{"compound": "BiSbTe₃", "system": "2D sheet", "method": "DFT-PBE", "average electron effective mass [m_e]": 0.10}
{"compound": "KLiH₂S₂", "space_group": "P4̄m2", "method": "DFT (r2SCAN)", "theoretical energy gap [eV]": 3.67}
{"compound": "Ca4NSbBr2", "space_group": "I-4m2", "method": "GLLB-SC", "remark": "doubtful", "harmonic mean of the directional hole effective masses [m_e]": 1.018}
{"compound": "W₃MoS₆Se₂", "space_group": "P3m1", "method": "optB88-vdW", "theoretical minimum direct band gap [eV]": 0.965}
{"compound": "SiGe", "space_group": "P3m1", "method": "rVV10", "remark": "doubtful", "average electron effective mass [m_e]": 0.29}
{"compound": "cubic Pt₃Al", "system": "biaxially strained by +0.8% in the (001) plane", "method": "PET-OMat-S (machine-learned potential)", "strain energy [meV atom⁻¹]": 1.380, "avg. in-plane stress (+ = tension) [GPa]": 1.778}
{"compound": "thallium monochloride", "space_group": "F4̄3m", "method": "DFT-PBE", "VRH shear modulus G [GPa]": 0.54, "E_VRH [GPa]": 1.60, "E − E_rocksalt [meV atom⁻¹]": 66.32, "Poisson's ratio (Hill)": 0.479, "polycrystalline longitudinal elastic wave velocity vl [km/s]": 1.780, "expt.": "TlCl (Pm-3m): shear modulus 9 GPa, Young's modulus 25 GPa, Poisson's ratio 0.33, longitudinal speed of sound 2.26 km/s (298 K)"}
{"compound": "barium diiodide", "space_group": "P3̄m1", "method": "revPBE", "remark": "doubtful: it includes the strain energy of another functional's geometry", "relative total energy (P6̄2m phase taken as zero) [meV atom⁻¹]": -28.19}
{"compound": "CaY₂Ta₂O₉", "space_group": "I4/mmm", "system": "under an applied pressure of 4 GPa", "method": "DFT (r2SCAN)", "remark": "doubtful", "harmonic mean of the directional hole effective masses [m_e]": 1.798}
{"compound": "MnFeAu₂", "space_group": "Pmmm", "method": "DFT (r2SCAN)", "remark": "doubtful: it includes the strain energy of another functional's geometry", "E_form [eV atom⁻¹]": -0.05}
{"compound": "HfSiC2", "space_group": "R3m", "method": "DFT (LDA)", "theoretical minimum direct band gap [eV]": 1.166}
{"compound": "BiTaBr₈", "space_group": "P2/m", "method": "optB88-vdW", "E_form [eV atom⁻¹]": -1.17}
{"compound": "CdHgS2", "space_group": "P3m1", "method": "PET-MAD-S 1.6 (machine-learned potential)", "volume [Å^3/atom]": 25.8}
{"compound": "AgZn", "space_group": "R-3m", "system": "on the lattice of CuZn", "method": "PBE+D4", "D(E) averaged from about 0.2 eV below to about 0.2 eV above EF [states/eV per atom]": 0.236, "mean Fermi speed [10⁵ m/s]": 12.91}
{"compound": "HfVSe2Te2", "system": "sheet", "method": "DFT-PBEsol", "remark": "doubtful", "electron work function [eV]": 5.08}
{"compound": "FeNi₅", "space_group": "P3̄m1", "system": "under an applied pressure of 2 GPa", "method": "DFT-PBEsol", "D(E) averaged from about 0.2 eV below to about 0.2 eV above EF [states/eV per atom]": 1.956, "electron spin polarization in an energy window around EF [%]": -45.60, "maximum atom-resolved spin moment [μ_B]": 0.681}